DFT results

In2 N1 P1 in P3m1, no. 156 by r²SCAN+rVV10 => calculated band gap 0.00 eV